{"compound": "WHfSi2", "space_group": "#44", "method": "HSE06", "volume [Å³ per atom]": 16.1}